{"formula": "a Ge dangling bond (backed by three Ge) with Sb in place of the Ge near the interface of GeO2 on Ge(001)", "case": "1.4 Å into the Ge from interface 2", "xc": "HISS", "remark": "one site in one model; shallow levels aren't counted", "charge state stable for all Fermi levels in the Ge band gap [e]": 0.00}